Calculated properties

Compound, Theory, Boundary energy [J/m²]
Σ11 (332) coincidence site lattice (CSL) boundary in Cu, "LDA (Quantum ESPRESSO, on a learned potential's structure)", 0.904